{"compound": "Mg2SnSiN4", "space_group": "I-4", "system": "+0.75% uniaxial strain along [100]", "method": "PET-OMat-S+D3(BJ) (machine-learned potential)", "remark": "without LO-TO splitting", "highest-frequency Γ mode without LO–TO splitting [1/cm]": 765}
{"compound": "ordered In₀.₅Al₀.₅N", "space_group": "P3m1", "system": "+3% strain along [0001], no Poisson relaxation", "method": "MACE-MPA-0 (machine-learned potential)", "strain energy [meV/atom]": 10.84, "axial stress under uniaxial loading (tensile positive) [GPa]": 8.666}
{"compound": "Li2MnOF4", "space_group": "Cmc21", "method": "r2SCAN", "largest on-site spin moment [Bohr magnetons]": 2.810}
{"compound": "CdSn₅O₆", "space_group": "Cm", "system": "[100] axis strained uniaxially by -1.5%", "method": "PBE+D3(BJ)", "cell length a [angstrom]": 10.16, "lattice parameter b [angstrom]": 5.471, "c-axis lattice parameter [angstrom]": 7.664, "volumetric mass density [g/cm3]": 6.462, "mean nearest-neighbour (NN) spacing [angstrom]": 2.201, "shortest O–neighbor distance in the first coordination shell [angstrom]": 2.147}
{"compound": "CrPd₃Co₂O₆", "space_group": "C2/m", "system": "+1.5% (001) biaxial strain", "method": "PBEsol", "longest Cr–neighbour distance in the first coordination sphere [angstrom]": 1.947, "relative change in the (001) interplanar spacing [%]": -0.863}
{"compound": "Mg₂Zn₅S₆Se", "space_group": "R3m", "system": "using the Cd₂Zn₅S₆Se cell parameters", "method": "PBE", "calculated direct gap Eg,dir [eV]": 1.561}
{"compound": "TiFeSb", "space_group": "F-43m", "method": "PBEsol", "magnetic moment per atom [μB per atom]": 0.32}
{"compound": "ZnMn₂O₄", "space_group": "I4₁/amd", "method": "PBE", "formation energy [eV/atom]": -1.71, "measured": "formation enthalpy -1337 kJ/mol (hetaerolite, 298.15 K)"}
{"compound": "Rb₂NaCo₃F₁₂", "space_group": "C2/m", "method": "PBE+U", "magnetic moment per atom [μB per atom]": 0.22}
{"compound": "AuInI4", "space_group": "C2/m", "system": "at 1 GPa", "method": "BLYP+D3", "V/N [Å³/atom]": 36.2}
{"compound": "AlBAs₂", "space_group": "P-62m", "method": "rev-vdW-DF2", "remark": "doubtful", "c-axis lattice parameter [angstrom]": 6.441}
{"compound": "trirutile-type MgBi₂O₆", "method": "PBE", "V/N [Å³/atom]": 13.7}